Calculated properties

Formula	Space group	System	Functional	Remark	Result
Ga5Al3PAs7	P1, triclinic	substitutional Bi impurity at the As site (site 6 of 7), 1/14 substitution	LDA	doubtful: it includes the strain energy of another functional's geometry	substitution energy 1.4 eV
cesium platinum hydride (Cs3PtH5)	P4/mbm, tetragonal	substitutional K impurity at the Cs site (14-fold site), 1/12 substitution	PET-OMat-S (machine-learned potential)	-	substitution energy 0.2 eV
titanium tantalum silicide (Ti2TaSi2)	P4/mbm, tetragonal	(101) surface, 9.0 Å thick film	rev-vdW-DF2	-	calculated band gap 0.0 eV
Cd2Hg2STe3	R3m, rhombohedral	(11-20) surface, 11.2 Å thick film	HSE06	-	calculated smallest direct gap 1.334 eV
KLaSiSe4	P21, monoclinic	substitutional Bi impurity at the Si site, 1/4 substitution	HSE06	-	substitution energy 2.6 eV
silver hafnium fluoride (Ag3HfF7)	Cm, monoclinic	-	DD-r²SCANH	-	calculated widest gap near the Fermi level 5.354 eV; calculated gap between filled and empty levels 5.354 eV
intermetallic Pt3In2	P63/mmc, hexagonal	substitutional Tl impurity at the In site (site 2 of 3), 1/16 substitution	r2SCAN	-	lattice constant a 5.613 Å; lattice constant c 13.87 Å; mean distance from the doped site to its 6 nearest neighbours 2.784 Å; change in volume per atom 0.351 %
iridium germanide (IrGe4)	P3121, trigonal	substitutional Pt impurity at the Ir site, 1/6 substitution	r2SCAN	-	lattice constant a 6.240 Å; lattice constant c 7.816 Å; mean distance from the doped site to its 8 nearest neighbours 2.607 Å; change in volume per atom 0.374 %
SnSi5C4Ge2	Pmm2, orthorhombic	substitutional B impurity at the C site (site 1 of 4), 1/16 substitution	PBEsol	-	substitution energy -0.6 eV
titanium copper oxide (Ti3Cu3O)	Fd-3m, cubic	substitutional Se impurity at the O site, 1/4 substitution	optPBE-vdW	doubtful: it includes the strain energy of another functional's geometry	substitution energy 5.3 eV
MgZr3	Pmmn	(001) surface, 11.0 Å film	r2SCAN	-	mean distance to the nearest neighbour 3.045 Å; distance between the film's outermost nuclei 9.375 Å; shortest distance between two atoms 2.998 Å
CdGeTeO6	P312	(11-20) surface, 5.1 Å film	PBEsol	-	electron affinity 6.2 eV